According to PBEsol, AgCu₃ in #47 (remark: without LO-TO splitting) has an ω_max(Γ) of 234 cm⁻¹.
At the PBEsol level, Cd₂Zn₄SeS₅ in #1 ([001] axis strained uniaxially by +3%) (remark: without LO-TO splitting) shows an ω_max(Γ) of 319 cm⁻¹.
According to HSE06, W₄CuGa in #97 (remark: without LO-TO splitting) has an ω_max(Γ) of 317 cm⁻¹.
According to r2SCAN, Zr₂MoPd in #123 (remark: without LO-TO splitting) has an ω_max(Γ) of 231 cm⁻¹.
According to HSE06, TiPt₅P in #123 (sheared by +1.5% between the [110] and [001] axes) (remark: without LO-TO splitting) has an ω_max(Γ) of 355 cm⁻¹.
According to HSE06, BaMg₂Au₂ in #139 (remark: without LO-TO splitting) has an ω_max(Γ) of 247 cm⁻¹.
According to PBEsol, WMn2 in Fd-3m (remark: without LO-TO splitting) has an ω_max(Γ) of 324 cm⁻¹.
At the BEEF-vdW level, PtS in #131 (sheared by +2.25% between the [110] and [001] axes) (remark: without LO-TO splitting) shows an ω_max(Γ) of 438 cm⁻¹.